First-principles data

When the magnesium molybdenum selenide MgMoSe₄ (C2/c, #15) is calculated with DFT (LDA), the volume is 23.1 Å³/atom.